- amorphous SiO2 bearing 4.1 OH groups per square nanometer, surface O atom (bonded to Si, and to Ru of the adsorbate; 0.5 Å below the adsorbate-free surface's top heavy atom; one of 2 alike) beside the adsorbed product of the step O-H* + O-Ru(C5H5)* → (O)2Ru* + CpH (earlier: RuCp2 binds at O-H and loses Cp as CpH), coverage 0.69 × 10¹⁴ cm⁻²: r2SCAN+rVV10 (remark: one small patch, and a learned potential made the glass; the surface is metastable, as it has a lower form; the product may have lower forms) internuclear distance of the oxygen-silicon bond 1.62 Å, bond length between surface O and adsorbate Ru 1.91 Å